Simulation summary

Compound & Space group & Case & Functional & Remark & Result & observed \\
\hline
Bh CoPt & P-6m2 & - & vdW-DF-C09 & - & mean density of states in a window of roughly ±0.2 eV centred on E$_F$ 0.998 states/eV per atom; average electron speed at the Fermi level 3.622 10⁵ m/s; spin polarization near E$_F$ -64.74 %; largest atomic spin magnetic moment 1.850 Bohr magnetons & CoPt (CuAuI type, P4/mmm): ordered moment = 1.6 μB (for Co, atomically ordered) \\
Mn$_5$NiSnGe & Amm2 & - & DFT-r2SCAN & - & mean density of states in a window of roughly ±0.2 eV centred on E$_F$ 0.727 states/eV per atom; spin polarization near E$_F$ -34.32 %; largest atomic spin magnetic moment 3.265 Bohr magnetons & - \\
AuCu3-type ScIn$_3$ & Pm-3m & biaxially strained by +1% in the (001) plane & DFT-PBEsol & - & mean density of states in a window of roughly ±0.2 eV centred on E$_F$ 0.492 states/eV per atom; average electron speed at the Fermi level 5.971 10⁵ m/s; strain energy 1.450 meV/atom; average in-plane stress (σ$_{xx}$ + σ$_{yy}$)/2 (tensile > 0) 1.217 GPa & - \\
HfZr$_2$TiN$_4$ & C2/m & ε_[001] = +1%, uniaxial & rev-vdW-DF2 & - & mean density of states in a window of roughly ±0.2 eV centred on E$_F$ 0.382 states/eV per atom & - \\
TiPdAgAl & F-43m & - & SCAN & - & mean density of states in a window of roughly ±0.2 eV centred on E$_F$ 0.497 states/eV per atom; average electron speed at the Fermi level 2.528 10⁵ m/s & - \\
B$_2$NAs & P3m1 & - & DFT-PBEsol & doubtful & mean density of states in a window of roughly ±0.2 eV centred on E$_F$ 0.048 states/eV per atom & - \\
VNbO4 & I-4m2 & +1% biaxial strain in the (001) plane, other dimensions held & DFT-PBE & - & mean density of states in a window of roughly ±0.2 eV centred on E$_F$ 0.584 states/eV per atom; spin polarization near E$_F$ 90.49 %; largest atomic spin magnetic moment 1.664 Bohr magnetons & - \\
Sr$_2$RuTaO$_6$ & P4/mmm & - & WC & - & mean density of states in a window of roughly ±0.2 eV centred on E$_F$ 0.288 states/eV per atom; spin polarization near E$_F$ -25.82 %; largest atomic spin magnetic moment 0.730 Bohr magnetons & - \\
GaP (gallium monophosphide) & P6$_3$/mmc & - & revPBE & - & mean density of states in a window of roughly ±0.2 eV centred on E$_F$ 0.357 states/eV per atom & - \\
CuAl & Pm-3m & - & DFT-PBEsol & - & mean density of states in a window of roughly ±0.2 eV centred on E$_F$ 0.323 states/eV per atom; average electron speed at the Fermi level 8.848 10⁵ m/s; elastic stiffness coefficient c$_{11}$ 120.9 GPa; elastic stiffness coefficient c$_{12}$ 130.3 GPa; elastic stiffness coefficient c$_{44}$ 52.48 GPa & - \\
MoAg & Cmmm & - & DFT-r2SCAN & - & mean density of states in a window of roughly ±0.2 eV centred on E$_F$ 0.692 states/eV per atom; average electron speed at the Fermi level 5.677 10⁵ m/s & - \\
ZrMoSi & P-62m & - & DFT-PBEsol & - & mean density of states in a window of roughly ±0.2 eV centred on E$_F$ 1.042 states/eV per atom & - \\
IrPtGeSi & P2$_1$/m & - & MS2 & - & mean density of states in a window of roughly ±0.2 eV centred on E$_F$ 0.147 states/eV per atom & - \\
Ge$_3$SSe$_5$ & P3m1 & in the unit cell of Sn$_3$SSe$_5$ & DFT-PBE & - & mean density of states in a window of roughly ±0.2 eV centred on E$_F$ 0.436 states/eV per atom & - \\
Au$_2$MgInSn & P-6m2 & - & DFT-PBE & - & mean density of states in a window of roughly ±0.2 eV centred on E$_F$ 0.380 states/eV per atom & - \\
VFeS$_2$F$_2$ & Pmm2 & at a pressure of 8 GPa & rev-vdW-DF2 & doubtful & mean density of states in a window of roughly ±0.2 eV centred on E$_F$ 0.470 states/eV per atom & - \\